With DFT-PBEsol, we obtain for the sodium copper aluminum oxide NaCuAl2O4 (space group R-3m, rhombohedral) (superlattice with a 1 + 1 repeat) an enthalpy of formation of -2.25 eV atom⁻¹.
Calculations on the tin lead silicide Sn3PbSi2 (space group Imm2, orthorhombic) with PET-OMAD-S (machine-learned potential) yield an enthalpy of formation of 0.20 eV atom⁻¹.
Calculations on Pb4SSe2Te (space group P-4m2) with GAM yield an enthalpy of formation of -0.31 eV atom⁻¹.
With DFT-HSE06, we obtain for TaIrRuAl intermetallic (space group R3m, rhombohedral) an enthalpy of formation of -0.83 eV atom⁻¹.
Calculations on RuPt intermetallic (space group P-3m1, trigonal) with DFT-HSE06 (remark: doubtful: it includes the strain energy of another functional's geometry) yield an enthalpy of formation of 0.02 eV atom⁻¹.
Calculations on ordered Mg0.25Hg0.75S (space group P-43m, cubic) with rSCAN yield an enthalpy of formation of -0.56 eV atom⁻¹.
With DFT-PBEsol, we obtain for Ti3Nb3Al2C4 (space group P-3m1) an enthalpy of formation of -0.74 eV atom⁻¹.
With DFT-r2SCAN, we obtain for ordered Sc0.5Al0.5YN2 (space group I-4, tetragonal) an enthalpy of formation of -1.65 eV atom⁻¹.
Calculations on the silver tantalum selenide AgTaSe3 (space group Cmcm, orthorhombic) with TPSS (remark: doubtful: it includes the strain energy of another functional's geometry) yield an enthalpy of formation of -0.52 eV atom⁻¹.
Calculations on NbTiPd2Cu2Al2 (space group P-4m2, tetragonal) with DFT-HSE06 (remark: doubtful: it includes the strain energy of another functional's geometry) yield an enthalpy of formation of -0.52 eV atom⁻¹.
Calculations on BaNiCl6 (space group R-3m) with DFT-HSE06 yield an enthalpy of formation of -1.27 eV atom⁻¹.
Calculations on MgGa2SeSTe2 (space group P1) with DFT-r2SCAN yield an enthalpy of formation of -0.79 eV atom⁻¹.
Calculations on IrRh2Al3 intermetallic (space group P4/mmm, tetragonal) with DFT-HSE06 yield an enthalpy of formation of -1.30 eV atom⁻¹.
With DFT (LDA), we obtain for MgTiAu2Si2 (space group P-6m2) (remark: doubtful: it includes the strain energy of another functional's geometry) an enthalpy of formation of -0.52 eV atom⁻¹.
Calculations on the scandium rhodium copper silicide ScRhCuSi2 (space group I-4m2, tetragonal) with revTPSS yield an enthalpy of formation of -0.77 eV atom⁻¹.
With OFR2, we obtain for the indium tin antimonide InSnSb (space group P3m1, trigonal) an enthalpy of formation of -0.02 eV atom⁻¹.
With DFT-r2SCAN, we obtain for CaMgTl2Br3Cl3 (space group P1, triclinic) (remark: doubtful) an enthalpy of formation of -1.83 eV atom⁻¹.
Calculations on the niobium vanadium nitride Nb4VN5 (space group Amm2, orthorhombic) with SCAN+rVV10 (remark: doubtful: it includes the strain energy of another functional's geometry) yield an enthalpy of formation of -1.38 eV atom⁻¹.
Calculations on SnIn2Se2Te2 (space group R3m, rhombohedral) with rVV10 yield an enthalpy of formation of -0.36 eV atom⁻¹.
With PET-MAD-S 1.6 (machine-learned potential), we obtain for the lanthanum gallium silicide LaGaSi2 (space group P-3m1, trigonal) an enthalpy of formation of -0.53 eV atom⁻¹.
Calculations on the tin lead chloride Sn3PbCl8 (space group Cm, monoclinic) with DFT-r2SCAN yield an enthalpy of formation of -1.19 eV atom⁻¹.
Calculations on C3Ge3Si2 (space group Pmm2, orthorhombic) with DFT-HSE06 (remark: doubtful: it includes the strain energy of another functional's geometry) yield an enthalpy of formation of 0.40 eV atom⁻¹.
With vdW-DF-C09, we obtain for Ni6SiAs (space group P4/mmm, tetragonal) (remark: doubtful: it includes the strain energy of another functional's geometry) an enthalpy of formation of -0.32 eV atom⁻¹.
With DFT-r2SCAN, we obtain for the calcium lanthanum titanium oxide CaLa2TiO6 (space group C2/m, monoclinic) an enthalpy of formation of -3.61 eV atom⁻¹.